Computed values

When the thermal ALD recipe for Ir on Ir(111) (Ir(Me-amd)(CO)2 pulse, purge, B2H6 pulse, purge) (doses: 10 Pa for 2 s then 100 Pa for 10 s, with 5 s purges, Me-amd: N,N'-dimethylacetamidinate) is calculated with a mean-field microkinetic model on r²SCAN+rVV10//rev-vdW-DF2 (worse than guessing on published processes) (remark: this model missed its lab check; the model has no sink for the precursor's carbon, so any that stays limits growth; saturation is unsure, as dense layers rebuild the surface; no growth of Ir, with solid BN favoured; that may be false, as this functional puts deposition too far uphill; not yet steady), the net per-cycle Ir growth at 100 °C is 0.0075 atoms/nm² and the net per-cycle Ir growth at 200 °C is 0.13 atoms/nm².
When the gas-phase dissociative ionization e⁻ + Hdmpd → (CH3)2CCHCCH2⁺ + CH3 + 2 e⁻ (parent molecule: 2,4-dimethyl-1,3-pentadiene) is calculated with B2GP-PLYP-D3(BJ)//ωB97X-D3(BJ) (remark: this method's mean absolute error is over its lab check's limit), the thermochemical onset at 0 K is 10.16 eV.
We ran ωB97M-V//ωB97X-D3(BJ) on gaseous TeI3 (name: tellurium triiodide) (remark: not checked against measurements) and found that its vertical IP is 8.02 eV, its IP_ad is 7.27 eV and its adiabatic electron affinity EA_ad is 3.82 eV.
We ran rev-vdW-DF2 on r²SCAN+rVV10 geometries on the reaction Hf-O + H2 → Hf-H + H-O of one molecule with one Hf-O bond in HfO2 (amorphous) (representative scissile bond of 2.2 Å, attacked Hf center 8-fold coordinated by O, departing O 3-fold by Hf, angled 103° and 144° from that bond) (remark: barely checked against measurements; a learned potential made the glass; other bonds change too; probably about 0.2 eV too low, to judge by coupled cluster on molecules; the search is unsure in glasses with a metal; includes the molecule's move from another atom, where it may react more easily; the attacked bond doesn't fully break; a higher saddle may lie on the way) and found that its ETS − E(lowest state of the molecule beside the bond) is 2.28 eV.
When the reaction MoF5* + H2 → MoHF4* + HF on AlN(0001) with θ(NH2) = 0.75 and θ(NH3) = 0.25 on top-layer Al, holding the chemisorbed fragment from N-H* + MoF6 → N-MoF5* + HF (1.00 nm² surface unit cell) is calculated with rev-vdW-DF2//r²SCAN+rVV10 (remark: not checked against measurements; a lower path may exist; the polar slab has an unscreened field; the precursor's own reaction is doubtful; the reference surface relaxed to a lower form), the Ea from the adsorbed state is 1.28 eV and the apparent barrier (transition state vs. separated reactants) is 1.20 eV.
We ran harmonic transition-state theory on rev-vdW-DF2 on the reaction Ru(C6H6)(chd)* → Ru(cyclo[CCHCHCHCHCH])(chd)* + H* on Al-terminated RuAl(100) (chd: 1,3-cyclohexadiene) (remark: this method missed its lab check on barriers; the barrier may be too low, as DFT didn't follow the whole path) and found that its base-10 logarithm of the forward reaction rate constant in s⁻¹ at 200 °C is 6.7, its base-10 logarithm of the forward reaction rate constant in s⁻¹ at 300 °C is 7.6, its base-10 logarithm of the forward reaction rate constant in s⁻¹ at 400 °C is 8.3, its log10(k_rev/s⁻¹) at 300 °C, per site at unit coverages is -11.0 and its log10 of the reactive sticking probability at 300 °C is -4.5.
When Ga(NMe2)3 adsorbed on amorphous InGaZnO4 with 6.9 OH per nm² (associative (non-dissociative) adsorption at 0.86 nm⁻²) is calculated with r²SCAN+rVV10 (remark: not checked against measurements; one small patch, and a learned potential made the glass; counts from the monomer, though the vapour can be largely dimers; the surface is metastable, as it has a lower form; a bond of the surface opens), the adsorption energy, negative when adsorption is favourable is -2.91 eV.
We ran DFT (r2SCAN) on the (O_N + Ge_Si) complex in β-Si3N4 (defect charge -1, at the N position coordinated by 3 silicon atoms at 1.73 Å) (remark: such values missed their lab check; the frozen core may make Si's shifts 10 to 20% too large) and found that its initial-state ΔBE(Si 2p) vs. defect-free crystal (single atom at r = 2.8 Å from defect center) is -0.73 eV, its initial-state ΔBE(Si 2p) vs. defect-free crystal (single atom at r = 2.9 Å from defect center) is -0.22 eV, its mean Si 2p BE shift vs. defect-free bulk in the initial-state approximation (2 atoms 3.0 Å from the defect centre, lower-valued of 2 groups at this distance) is -0.79 eV, its Si 2p BE(defective) − BE(pristine), initial state only, single atom, higher-valued of 2 kinds of site at 3.0 Å from the defect centre is -0.22 eV and its Si 2p binding-energy shift from the defect-free crystal in the initial-state approximation (average of 2 atoms 3.3 Å from the defect center) is -0.79 eV.
When an In atom (bonded to 5 O; 3.45 Å from the defect) at an O vacancy (charge +2; the missing O was bonded to 2 In and 1 Ga; nearest metals In at 2.3 Å, In at 2.3 Å, Ga at 2.4 Å, Zn at 2.6 Å and Zn at 3.4 Å) in amorphous In-Ga-Zn-O (In:Ga:Zn = 4:2:3) is calculated with HSE06 on r²SCAN geometries (remark: such values missed their lab check, which had only other elements; a learned potential made the glass), the ¹¹⁵In quadrupolar coupling constant C_Q is 250 MHz.
When monoclinic Cu5Sn2S7 (C2, No. 5) (r2SCAN-relaxed structure, b < c < a) is calculated with r²SCAN + SOC, the average Fermi velocity is 3.03 ×10⁵ m/s.
We ran PBE0-D3(BJ) on r²SCAN+rVV10 geometries on the reaction Si-C + NH3 → Si-NH2 + H-C of one molecule with one Si-C bond in amorphous SiBCN with 8% H (modelled as Si28B24N54C8H10) (lowest found in a search over such bonds) (remark: the same calculation in r2SCAN+rVV10 missed its lab check on reaction energies; the glass is a bond-switching model; this glass's gap and easiest reactions may be those of defects; the attacked bond doesn't fully break) and found that its energy change on reaction, starting from the free gas and the gas-free glass (negative when favoured) is -2.65 eV.
When the reaction O-H* + Ru(EtCp)(dmpd) → O-Ru(EtCp)* + Hdmpd (Ru(EtCp)(dmpd) = (2,4-dimethylpentadienyl)(ethylcyclopentadienyl)ruthenium) at a full inhibitor layer of butylphosphonic acid (bound by BuPO3H2 + OH* → PC4H10O3* + H2O; 0.7 per nm²) on SiOCH, modeled as methylated amorphous SiO2 with 2.8 Si-CH3 and 1.4 OH per nm² (1.45 nm² surface unit cell) is calculated with optB88-vdW//r²SCAN+rVV10 (remark: not checked against measurements; one patch of a glass that a learned potential made; the slab may have a lower form), the energy change of reaction from isolated reactants to adsorbed products is -0.03 eV and the overall reaction energy, separated reactants to separated products is 1.38 eV.
We ran scalar-relativistic ωB97M-V on an isolated pair of neutral Ne and Cr atoms (lowest electronic state found, relative to the separate atoms) (remark: not checked against measurements) and found that its two-body interaction energy at 0.125 Å separation is 11703.3 eV, its two-body interaction energy at 0.15 Å separation is 8490.7 eV, its two-body interaction energy at 0.2 Å separation is 4845.0 eV, its two-body interaction energy at 0.25 Å separation is 3018.4 eV, its two-body interaction energy at 0.3 Å separation is 2024.7 eV and its two-body interaction energy at 0.35 Å separation is 1430.3 eV.
We ran ωB97X-D3(BJ) on gaseous HfCl4(SMe2) (name: tetrachloro(dimethyl sulfide)hafnium) and found that its vibrational zero-point energy is 2.271 eV.
When Me-amd-covered Ru(10-11) (1.59 nm² cell, Me-amd: N,N'-dimethylacetamidinate) is calculated with rev-vdW-DF2 (remark: not checked against measurements), the average formation energy ΔE_form per adsorbed species at 0.6 adsorbates/nm², with gaseous CH4, NH3 and H2 as references is 1.97 eV, the average formation energy ΔE_form per adsorbed species at 1.3 adsorbates/nm², with gaseous CH4, NH3 and H2 as references is 2.07 eV, the average formation energy ΔE_form per adsorbed species at 1.9 adsorbates/nm², with gaseous CH4, NH3 and H2 as references is 2.16 eV, the average formation energy ΔE_form per adsorbed species at 2.5 adsorbates/nm², with gaseous CH4, NH3 and H2 as references is 2.22 eV, the average formation energy ΔE_form per adsorbed species at 3.2 adsorbates/nm², with gaseous CH4, NH3 and H2 as references is 2.61 eV and the average formation energy ΔE_form per adsorbed species at 3.8 adsorbates/nm², with gaseous CH4, NH3 and H2 as references is 2.90 eV.
When Te on O's site in monoclinic ZrO2 (P21/c) (on the O site with 4 Zr neighbours at a mean 2.21 Å, net spin 1 μB at charge +5 and 0 μB at charge +4, in a metastable form at charge +5) is calculated with DFT (r2SCAN) (remark: it has rearranged away from the named sites; one charge is never the lowest (negative U); an unsure charge correction; such barriers missed their lab check, and real ones can be far lower), the classical activation energy for electron capture at charge +5, from the CC diagram is 2.35 eV.